First-principles data

We ran r²SCAN on KMg4SbBi2 (space group P4/mmm, tetragonal) (remark: without LO-TO splitting) and found that its highest zone-center phonon is 269 cm⁻¹.